When MgCd2ZnO4 in R3m is calculated with PBE0+SOC, the calculated minimum direct band gap is 2.159 eV.
When ZrTaAu8 in Cmmm is calculated with DFT (r2SCAN), the minimum optical phonon frequency ω_min at the Γ point (imaginary modes negative) is 52.91 1/cm.
When IrRhPt10 in #139 is calculated with MACE-MPA-0 (machine-learned potential), the K0 is 259 GPa.
When In3Al2N4As in #160 is calculated with DFT (r2SCAN), the formation enthalpy is -0.39 eV/atom.